{"compound": "Co6 Cr1 Mn3 Nb2", "space_group": "C2/m, monoclinic", "method": "HISS", "density of electronic states g(E) within roughly 0.4 eV on either side of the Fermi level [states/eV per atom]": 0.207, "DOS spin polarization near E_F [%]": 40.27, "highest spin moment of any atom [μB]": 3.832}
{"compound": "HfWO4", "space_group": "P4/nmm", "system": "-1% biaxial strain in the (001) plane", "method": "r2SCAN", "density of electronic states g(E) within roughly 0.4 eV on either side of the Fermi level [states/eV per atom]": 0.713, "E_strained − E_unstrained [meV atom⁻¹]": 4.969, "average in-plane normal stress (+ tensile, − compressive) [GPa]": -6.790}
{"compound": "Sr2Cu2O5", "space_group": "Pbam", "method": "r2SCAN+D3(BJ)", "density of electronic states g(E) within roughly 0.4 eV on either side of the Fermi level [states/eV per atom]": 0.447}
{"compound": "Hf3TiSe5Te3", "space_group": "P3m1", "system": "+1.6% uniaxial strain along [1-100]", "method": "rev-vdW-DF2", "density of electronic states g(E) within roughly 0.4 eV on either side of the Fermi level [states/eV per atom]": 0.320, "E_strained − E_unstrained [meV atom⁻¹]": 1.896, "applied uniaxial stress (σ > 0 for tension) [GPa]": 1.509}
{"compound": "MgCu7S5Se3", "space_group": "P3m1", "system": "+1.5% biaxial strain in the (0001) plane, other dimensions held", "method": "r2SCAN", "density of electronic states g(E) within roughly 0.4 eV on either side of the Fermi level [states/eV per atom]": 0.786, "E_strained − E_unstrained [meV atom⁻¹]": 4.028, "average in-plane normal stress (+ tensile, − compressive) [GPa]": 2.399}
{"compound": "Ti4CoCu8Al3", "space_group": "P4/mmm", "method": "optB88-vdW", "density of electronic states g(E) within roughly 0.4 eV on either side of the Fermi level [states/eV per atom]": 0.758, "DOS spin polarization near E_F [%]": -10.10, "highest spin moment of any atom [μB]": 1.265}
{"compound": "Ge1 Mo1 Si1 Ta1 Ti2", "space_group": "Pm, monoclinic", "system": "+2.4% shear, axes [001] and [010]", "method": "r2SCAN", "density of electronic states g(E) within roughly 0.4 eV on either side of the Fermi level [states/eV per atom]": 0.658, "E_strained − E_unstrained [meV atom⁻¹]": 4.054, "stress in shear [GPa]": 3.369}
{"compound": "Au12Zn3Cu", "space_group": "Im-3m", "system": "+1.2% biaxial strain in the (001) plane", "method": "PBEsol", "remark": "doubtful: the k-mesh, or the interpolation on it, may be too coarse", "density of electronic states g(E) within roughly 0.4 eV on either side of the Fermi level [states/eV per atom]": 0.326}
{"compound": "Al2 Ni8 P1", "space_group": "Immm, orthorhombic", "system": "under uniaxial strain of +1.2% in the [100] direction", "method": "PBEsol", "density of electronic states g(E) within roughly 0.4 eV on either side of the Fermi level [states/eV per atom]": 0.739, "E_strained − E_unstrained [meV atom⁻¹]": 1.377, "applied uniaxial stress (σ > 0 for tension) [GPa]": 3.408}
{"compound": "Au8 In2 Pb1 Sb4 Sn1", "space_group": "Cmmm, orthorhombic", "system": "+1.5% shear, axes [100] and [010]", "method": "HSE06", "density of electronic states g(E) within roughly 0.4 eV on either side of the Fermi level [states/eV per atom]": 0.379, "E_strained − E_unstrained [meV atom⁻¹]": -0.053, "stress in shear [GPa]": -0.052}
{"compound": "As1 In8 P1 S4", "space_group": "Amm2, orthorhombic", "method": "PBEsol", "density of electronic states g(E) within roughly 0.4 eV on either side of the Fermi level [states/eV per atom]": 0.272}
{"compound": "SrCu4Sn2", "space_group": "I4/mcm", "method": "PBEsol+D3", "density of electronic states g(E) within roughly 0.4 eV on either side of the Fermi level [states/eV per atom]": 0.286}